DFT results

* WO₂I⁻ formation by electron attachment to gas-phase WO₂I₂ with loss of a neutral iodine atom: ωB97M-V//ωB97X-D3(BJ) (remark: not checked against measurements; includes a large, rough spin-orbit shift; spin-contaminated) thermodynamic energy threshold E_thr at 0 K 0.40 eV
* the gas-phase dissociative ionization e⁻ + PMe2(SMe) → PMe(SMe) + CH3⁺ + 2 e⁻: PBE0-D3(BJ)//ωB97X-D3(BJ) (remark: not checked against measurements) thermodynamic energy threshold E_thr at 0 K 12.79 eV
* gas-phase dissociative ionization e⁻ + isoprene → CH2CHC(CH2)2 + H⁺ + 2 e⁻, parent molecule: 2-methyl-1,3-butadiene: r2SCAN-D4//ωB97X-D3(BJ) thermodynamic energy threshold E_thr at 0 K 17.19 eV
* the gas-phase ion-pair formation e⁻ + GaCl2(NEt2) → GaCl(NEt2)⁺ + Cl⁻ + e⁻: r2SCAN-D4//ωB97X-D3(BJ) (remark: not checked against measurements) thermodynamic energy threshold E_thr at 0 K 7.45 eV
* gas-phase ion-pair formation e⁻ + TeHPh → TePh⁺ + H⁻ + e⁻: PBE0-D3(BJ)//ωB97X-D3(BJ) (remark: not checked against measurements) thermodynamic energy threshold E_thr at 0 K 9.81 eV
* TiO⁻ formation by electron attachment to gas-phase TiOCl with loss of a neutral chlorine atom: ωB97M-V//ωB97X-D3(BJ) (remark: not checked against measurements) thermodynamic energy threshold E_thr at 0 K 3.48 eV
* dissociation of an isolated Se(SiH₃)Cl molecule into Se(SiH₃) and Cl⁻ upon capture of a free electron: B2GP-PLYP-D3(BJ)//ωB97X-D3(BJ) (remark: not checked against measurements) thermodynamic energy threshold E_thr at 0 K -1.04 eV
* NO⁻ formation by electron attachment to gas-phase NOI with loss of a neutral iodine atom: CCSD(T)//ωB97X-D3(BJ) (remark: not checked against measurements) thermodynamic energy threshold E_thr at 0 K 0.59 eV
* gas-phase ion-pair formation e⁻ + TiF4(NHMe2) → TiF3(NHMe2)⁺ + F⁻ + e⁻: r2SCAN-D4//ωB97X-D3(BJ) (remark: not checked against measurements) thermodynamic energy threshold E_thr at 0 K 8.96 eV
* gas-phase ion-pair formation e⁻ + GeCl3(OtBu) → GeCl3⁻ + OtBu⁺ (rearranged) + e⁻: ωB97M-V//ωB97X-D3(BJ) (remark: not checked against measurements) thermodynamic energy threshold E_thr at 0 K 5.63 eV
* the gas-phase dissociative ionization e⁻ + AsH2(NEt2) → AsH(NEt2)⁺ + H + 2 e⁻: CCSD(T)//ωB97X-D3(BJ) (remark: not checked against measurements) thermodynamic energy threshold E_thr at 0 K 9.32 eV
* gas-phase ion-pair formation e⁻ + CdMe → Cd⁺ + CH3⁻ + e⁻: CCSD(T)//ωB97X-D3(BJ) (remark: not checked against measurements) thermodynamic energy threshold E_thr at 0 K 9.25 eV
* the gas-phase dissociative electron attachment e⁻ + BuPO3H2 → CH2CH2P(O)(OH)2⁻ (rearranged) + C2H5, parent molecule: butylphosphonic acid: PBE0-D3(BJ)//ωB97X-D3(BJ) (remark: not checked against measurements) thermodynamic energy threshold E_thr at 0 K 0.32 eV
* gas-phase dissociative ionization e⁻ + InF3(py) → InF3⁺ + pyridine + 2 e⁻, py: pyridine: r2SCAN-D4//ωB97X-D3(BJ) (remark: not checked against measurements) thermodynamic energy threshold E_thr at 0 K 14.17 eV
* gas-phase ion-pair formation e⁻ + BMe3(NH3) → BMe2(NH3)⁺ + CH3⁻ + e⁻: ωB97M-V//ωB97X-D3(BJ) (remark: not checked against measurements) thermodynamic energy threshold E_thr at 0 K 8.60 eV
* the gas-phase dissociative ionization e⁻ + AlMe(NEtMe) → Al(NEtMe)⁺ + CH3 + 2 e⁻: ωB97M-V//ωB97X-D3(BJ) (remark: not checked against measurements) thermodynamic energy threshold E_thr at 0 K 9.15 eV
* reaction Mo(CO)₂(PH₃)(g) + e⁻ → Mo(CO)₂⁺(g) + PH₃(g) + 2e⁻: r2SCAN-D4//ωB97X-D3(BJ) (remark: not checked against measurements) thermodynamic energy threshold E_thr at 0 K 9.25 eV
* the gas-phase ion-pair formation e⁻ + Pt(OH)2 → Pt(OH)⁺ + OH⁻ + e⁻: r2SCAN-D4//ωB97X-D3(BJ) (remark: not checked against measurements; a ground state's spin is unsure) thermodynamic energy threshold E_thr at 0 K 11.38 eV
* the gas-phase ion-pair formation e⁻ + IrF3(OH) → IrF2(OH)⁺ + F⁻ + e⁻: CCSD(T)//ωB97X-D3(BJ) (remark: not checked against measurements) thermodynamic energy threshold E_thr at 0 K 10.16 eV
* gas-phase ion-pair formation e⁻ + SiCl3(OPh) → SiCl3⁻ + OPh⁺ + e⁻: r2SCAN-D4//ωB97X-D3(BJ) (remark: not checked against measurements) thermodynamic energy threshold E_thr at 0 K 9.94 eV
* the gas-phase dissociative ionization e⁻ + WOF4(NHMe2) → WF4(NHMe2) + O⁺ + 2 e⁻: B2GP-PLYP-D3(BJ)//ωB97X-D3(BJ) (remark: not checked against measurements) thermodynamic energy threshold E_thr at 0 K 21.13 eV
* the gas-phase dissociative electron attachment e⁻ + HfCl4(SMe2) → HfCl4⁻ + Me2S: ωB97M-V//ωB97X-D3(BJ) (remark: not checked against measurements) thermodynamic energy threshold E_thr at 0 K -0.39 eV
* electron-induced loss of a singly charged chlorine cation from gas-phase GaClBr₂ leaving neutral GaBr₂ and 2 free electrons: CCSD(T)//ωB97X-D3(BJ) (remark: not checked against measurements) thermodynamic energy threshold E_thr at 0 K 16.99 eV
* the gas-phase dissociative electron attachment e⁻ + ZrF4(AsH3) → ZrF3(AsH3)⁻ + F: ωB97M-V//ωB97X-D3(BJ) (remark: not checked against measurements) thermodynamic energy threshold E_thr at 0 K 6.04 eV
* dissociative ionization of gas-phase ZnCl(NC₄H₈) by electron impact to give Zn(NC₄H₈)⁺ + Cl + 2e⁻, ligand: pyrrolidino: PBE0-D3(BJ)//ωB97X-D3(BJ) (remark: not checked against measurements) thermodynamic energy threshold E_thr at 0 K 11.40 eV
* gas-phase dissociative electron attachment e⁻ + Mo(NtBu)Me2 → Mo(NtBu)Me + CH3⁻: ωB97M-V//ωB97X-D3(BJ) (remark: not checked against measurements) thermodynamic energy threshold E_thr at 0 K 2.61 eV
* the gas-phase dissociative electron attachment e⁻ + TiF(OH) → Ti(OH)⁻ + F: B2GP-PLYP-D3(BJ)//ωB97X-D3(BJ) (remark: not checked against measurements) thermodynamic energy threshold E_thr at 0 K 5.91 eV
* gas-phase dissociative electron attachment e⁻ + ZnMe(nBu) → Zn(nBu) + CH3⁻: PBE0-D3(BJ)//ωB97X-D3(BJ) (remark: not checked against measurements) thermodynamic energy threshold E_thr at 0 K 3.08 eV
* gas-phase dissociative electron attachment e⁻ + SiF3(OPh) → SiF2(OPh)⁻ + F: r2SCAN-D4//ωB97X-D3(BJ) (remark: not checked against measurements) thermodynamic energy threshold E_thr at 0 K 4.64 eV
* electron-induced ion-pair dissociation of gaseous W(CO)₅(NH₃) into NH₃⁺ and W(CO)₅⁻: r2SCAN-D4//ωB97X-D3(BJ) (remark: not checked against measurements) thermodynamic energy threshold E_thr at 0 K 8.99 eV
* the gas-phase dissociative ionization e⁻ + FeF(CO)2 → FeF(CO) + CO⁺ + 2 e⁻: ωB97M-V//ωB97X-D3(BJ) (remark: not checked against measurements; a ground state's spin is unsure) thermodynamic energy threshold E_thr at 0 K 14.95 eV
* SiH₃⁻ formation from Sb(SiH₃)₃ by gas-phase DEA with loss of neutral Sb(SiH₃)₂: ωB97M-V//ωB97X-D3(BJ) (remark: not checked against measurements) thermodynamic energy threshold E_thr at 0 K 1.11 eV